{"compound": "RaIn2F8", "space_group": "C2/m", "method": "DFT (r2SCAN)", "electron band mass [mₑ]": 0.46}
{"compound": "cesium samarium thulium selenide Cs4Sm3TmSe8", "space_group": "R-3m, No. 166", "method": "r²SCAN+rVV10", "electron band mass [mₑ]": 0.51}